At the GGA-PBEsol level, BaAg2SnSeS2Te (space group P1) shows a mixing energy relative to BaAg₂SnSe₃Te and BaAg₂SnS₃Te in the P1 structure of 1.967 meV per atom.